hexagonal La₃TiBi₅ (space group P6₃/mcm) by PBEsol => density of states within about 0.4 eV of the Fermi level 0.498 states/eV per atom
trigonal CsNaHgF₆ (space group P312), (11-20) slab, 8.9 Å thin film by vdW-DF3-opt2 (remark: doubtful: it includes the strain energy of another functional's geometry) => surface energy 0.27 J/m²
cubic Rh₇Co (space group Fm-3m), Ag_Rh defect (next to 12 Rh), 1/28 substitution by PBEsol (remark: not the ground state; doubtful) => net spin moment of the cell 12.92 μB
cubic Co₆BSn₂ (space group Fm-3m), (111) slab, 17.2 Å thin film by HSE06 => theoretical band gap 0.00 eV
monoclinic Al₆P₃AsSb₂ (space group Pm), V_Sb× defect (site 2 of 2), calculated in a cell of 24 atoms by HSE06 => theoretical widest gap near the Fermi level 0.471 eV, theoretical gap between filled and empty levels 0.471 eV, net spin moment of the cell 1 μB, largest spin moment on one atom 0.062 μB
orthorhombic MgCd₃Te₄ (space group Pmm2) by HSE06 => theoretical widest gap near the Fermi level 1.915 eV, theoretical gap between filled and empty levels 1.915 eV
monoclinic SnSiGe₂Se₈ (space group C2) by PBEsol => theoretical band gap 1.34 eV
tetragonal TiNb₂CN₂ (space group I4/mmm), (110) slab, 6.5 Å thin film by EV93 => work function 2.54 eV
TaW2CN2 (space group P3m1), neutral N vacancy (next to 3 Ta and 3 W), 24-atom cell, from the pure elements by LAK (remark: doubtful: it includes the strain energy of another functional's geometry) => defect formation energy 2.57 eV
monoclinic Ta₈Ag (space group C2/m) by HSE06 => theoretical band gap 0.00 eV
BaCuCrTe3 (space group P21/m), (010) surface, 4.2 Å film by PBEsol => largest spin moment on one atom 3.038 μB
Sc4S (space group R-3m), (10-11) surface, 5.8 Å film by r²SCAN+rVV10 (remark: doubtful: the cells may differ in a second way, such as a distortion that only some of them made, so their differences needn't come from the stated change) => density of states within about 0.2 eV of the Fermi level 1.294 states/eV per atom
tetragonal Pt₃Ag₅ (space group P4/mmm), V_Ag× defect (site 1 of 3), platinum-rich, 32 atoms/cell by r²SCAN+D3(BJ)-ATM => defect formation energy 0.82 eV
monoclinic Ni₃Si₄ (space group C2/m) by r²SCAN => energy of formation -0.36 eV per atom
BaScAu (space group P4/nmm) by r²SCAN+D3(BJ)-ATM => volume 29.6 Å³ per atom
trigonal Mg₂SiO₄ (magnesium orthosilicate) (space group P-3m1), Pd_Mg defect (site 1 of 2), 1/8 substitution by PBEsol+DMFT => largest lasting moment of a d shell in the paramagnet 1.748 μB, largest instantaneous moment of a d shell 1.809 μB
Sc2In2GaN5 (space group R-3m), neutral In-on-Sc antisite, 30-atom cell by HSE06 => mean outward shift of the defect site's first shell of neighbours 0.044 Å, largest shift of a host atom 0.048 Å
tetragonal WCr₄ (space group I4/m), (110) slab, 13.7 Å thin film by HSE06 => work function 3.84 eV
tetragonal SrRuIrGa₂ (space group I-4m2), (100) slab, 6.4 Å thin film by MS1 => work function 3.87 eV
tetragonal ZrMo₄ (space group I4/m), (100) slab, 3.6 Å thin film by r²SCAN => mean distance to the nearest neighbour 2.458 Å, distance between the film's outermost nuclei 1.956 Å, shortest distance between two atoms 2.396 Å
hexagonal Mg₃PtAl₃Ge₂ (space group P-62m) by PET-OMAD-S (machine-learned potential) => volume 17.4 Å³ per atom
Na2Li2CaBi2 (space group R-3m), (11-20) surface, 4.9 Å film by PBEsol => electron affinity 2.83 eV
tetragonal MnGe₄Se₅ (space group I4), (110) slab, 12.3 Å thin film by LDA => ionization potential 4.47 eV
triclinic Cd₄Hg₂S₃Te₃ (space group P1), Te_Cd× defect (site 2 of 4), calculated in a cell of 24 atoms by PBEsol+D3(BJ) => net spin moment of the cell 0.000 μB, largest spin moment on one atom 0.000 μB